Task: estimate the HSE06 result for Sr2Ag2CoO2Se2 (space group I4/mmm, No. 139) (remark: doubtful).
Answer: theoretical energy band gap 0.58 eV